{"formula": "Ti-Ir-Rh-Al compound TiIrRhAl6", "sg": "P4mm, tetragonal", "xc": "HSE06", "remark": "doubtful: it includes the strain energy of another functional's geometry", "heat of formation [eV atom⁻¹]": -0.57}
{"formula": "BaCuGa3", "sg": "I4mm", "xc": "PBEsol+D3", "remark": "doubtful: it includes the strain energy of another functional's geometry", "heat of formation [eV atom⁻¹]": -0.38}
{"formula": "vanadium zinc nitride (V2ZnN)", "sg": "R-3m, rhombohedral", "xc": "HSE06", "remark": "doubtful: it includes the strain energy of another functional's geometry", "heat of formation [eV atom⁻¹]": -0.68}
{"formula": "La6Ge2SeS3", "sg": "C2, monoclinic", "xc": "r2SCAN", "heat of formation [eV atom⁻¹]": -1.99}
{"formula": "Nb2WMoS4Se4", "sg": "Pmm2, orthorhombic", "xc": "PET-MAD-S 1.6 (machine-learned potential)", "remark": "doubtful: it includes the strain energy of another functional's geometry", "heat of formation [eV atom⁻¹]": -0.97}
{"formula": "NbTaAu2Ag4Se4S4", "sg": "Pmm2, orthorhombic", "xc": "r2SCAN", "heat of formation [eV atom⁻¹]": -0.50}
{"formula": "AgZnAsO4", "sg": "Cmcm, orthorhombic", "xc": "PBEsol", "heat of formation [eV atom⁻¹]": -1.05}
{"formula": "Ta-Cu-Al compound Ta3CuAl2", "sg": "P2/m, monoclinic", "xc": "PBEsol", "heat of formation [eV atom⁻¹]": -0.11}
{"formula": "Cu-Zn-Al compound CuZn2Al", "sg": "I-4m2, tetragonal", "xc": "rVV10", "heat of formation [eV atom⁻¹]": -0.02}
{"formula": "Zr2GaP", "sg": "R-3m", "xc": "PBEsol", "heat of formation [eV atom⁻¹]": -1.00}
{"formula": "LiYRhSb", "sg": "F-43m", "xc": "LDA", "heat of formation [eV atom⁻¹]": -0.91}
{"formula": "SnCdCu2STe3", "sg": "Cm, monoclinic", "xc": "PBEsol", "heat of formation [eV atom⁻¹]": -0.22}